an O vacancy with added F near the interface of orthorhombic Hf0.5Zr0.5O2(100) on amorphous SiO2, 5.9 Å into the orthorhombic Hf0.5Zr0.5O2 from interface 1
functional: TASK
remark: one site in one model; the same calculation in HSE06 missed its lab check
transition level above valence band of orthorhombic Hf0.5Zr0.5O2 (+1/0): 4.87 eV

hydrogen interstitial near the interface between orthorhombic Hf0.5Zr0.5O2(100) and amorphous Al2O3, 3.6 Å inside a-Al2O3 from interface 1, coordinated by 1 O (q = +1) or 2 Al (q = -1)
functional: HISS
remark: one site in one model; includes a wider rearrangement of the stack; the same calculation in HSE06 missed its lab check
transition level above valence band of orthorhombic Hf0.5Zr0.5O2 (+1/-1): 4.72 eV